Calculated properties

Task: estimate the PET-OMat-S (machine-learned potential) result for ordered SnSe0.5Te0.5 in R-3m (remark: without LO-TO splitting).
Answer: highest optical phonon frequency at Γ 148 cm⁻¹

Task: estimate the HSE06 hybrid DFT result for TiPd2Sb (titanium palladium antimonide) in P4/mmm.
Answer: ΘD (elastic) 310.0 K

Q: What does r²SCAN+SOC give for RbRaF6 (rubidium radium fluoride) in Pm-3 (-2% [001] uniaxial strain)?
A: The calculated band-gap energy is 0.0 eV.

Q: What does r2SCAN meta-GGA give for PbHg4Te3Se2 in C2/m?
A: The volume is 28 Å³ per atom.

Q: What does vdW-DF-cx give for SrRhF6 in R-3?
A: The magnetic moment is 0.1 μB per atom.

Q: What does rigid-ion Morse (force field) give for ilmenite-type zinc metagermanate (-2.4% isotropic strain within the (0001) plane)?
A: The elastic strain energy is 17.92 meV per atom and the average in-plane stress (σxx + σyy)/2 (tensile > 0) is -12.72 GPa.

Q: What does HSE06 hybrid DFT give for the Pd-In-Sn-Bi compound PdIn2SnBi in P3m1?
A: The formation energy from the elements is -0.2 eV/atom.

Q: What does HSE06+BSE give for ordered Al0.5Ga0.5SbO4 in P2?
A: The BSE refractive index at 589 nm is 2.034.